DFT results

## a-ZrO2/a-Al2O3 interface with a nearby oxygen vacancy, 5.4 Å into the amorphous ZrO2 from interface 1, total charge 0, reaction: the O vacancy + H2 → 2 H on its cations
DFT (r2SCAN) results
remark: one path at one site in one model; the H2 is bound to the site; not checked against measurements
final-state energy on the reaction path, measured from the unreacted neutral site and isolated H2: -1.54 eV